First-principles data

1. Zn3GaS4Cl (P-4): HSE06 computed minimum direct band gap 3.15 eV, computed E_g (with SOC) 3.13 eV